Calculated properties

[DFT (PBEsol)] germanium telluride (Cm), neutral antisite germanium on the tellurium sublattice, under -1.6% of biaxial strain in the (10-10) plane, 32-atom cell: mean outward displacement of first-shell atoms from the defect site = -0.208 angstrom, maximum host-atom displacement Δr_max = 0.314 angstrom
[DFT (r2SCAN)] CuAgBr2 (P-4m2), neutral vacant bromine site, 32-atom cell: mean outward displacement of first-shell atoms from the defect site = -1.005 angstrom, maximum host-atom displacement Δr_max = 1.293 angstrom